Calculations on MgMnRu<sub>4</sub>Ga<sub>2</sub> (P4/mmm) (P4/mmm order with 67% unlike pairs) with OFR2 yield a net spin moment of 0.3 μB per atom.

With DFT (PBEsol), we obtain for PdNi<sub>2</sub>Cd (P4/mmm) a net spin moment of 0.2 μB per atom.

Calculations on TiVMn<sub>2</sub>S<sub>8</sub> (P-1) (P-1 order with 33% unlike pairs) with r2SCAN+rVV10 yield a net spin moment of 0.6 μB per atom.

With DFT (PBEsol), we obtain for PuIr<sub>2</sub>Si<sub>2</sub> (P4/nmm) (remark: not the ground state) a net spin moment of 1.0 μB per atom.

Calculations on CoPd (R-3m) (at 6 GPa) with DFT (LDA) yield a net spin moment of 1.1 μB per atom. In experiments on CoPd (phase not stated) at ambient pressure, the saturation moment per atom is 1.16 μB.

With DFT (PBEsol), we obtain for Fe2PtAl3 (P4/mmm) (+1% uniaxial strain along [100]) a net spin moment of 0.1 μB per atom.

With DFT (PBEsol), we obtain for NiCo<sub>4</sub>Pd (P3m1) a net spin moment of 1.2 μB per atom.

Calculations on WV2S2Se4 (P3m1) (+4.5% shear strain between [11-20] and [1-100]) with rev-vdW-DF2 yield a net spin moment of 0.2 μB per atom.